DFT results

SiSn (Pmma, no. 51)
functional: MACE-MPA-0 (machine-learned potential)
formation energy: 0.14 eV/atom

BiO3Ru (R3c, no. 161)
functional: SevenNet-l3i5 (machine-learned potential)
formation energy: -0.93 eV/atom

AsBGaSb (R3m, no. 160)
functional: DFT-PBEsol
formation energy: 0.07 eV/atom

P2SSe2Y4 (P-42m, no. 111)
functional: DFT-PBEsol
remark: doubtful: it includes the strain energy of another functional's geometry
formation energy: -1.23 eV/atom